Computed values

Compound & System & Functional & Remark & Work function shift relative to the uncoated surface, from the vacuum potential step in the absence of band bending [eV] \\
\hline
Si(111), with one OH on each top Si atom & ordered monolayer of the aminosilane C22H49NSi (O-H* + R-SiMe2(NMe2) → O-SiMe2R* + HNMe2, R = octadecyl), 2.23 molecules per nm², 2 per cell & BEEF-vdW on rev-vdW-DF2 geometries & this kind of calculation missed its lab check; such changes were mostly too negative & -0.33 \\